First-principles data

- ordered Rb0.5K2.5P (No. 156), germanium incorporated on the phosphorus sublattice (next to 8 K and 3 Rb), substitution level 1/6: mTASK net spin moment of the cell 1 μB, largest spin moment on one atom 0.291 μB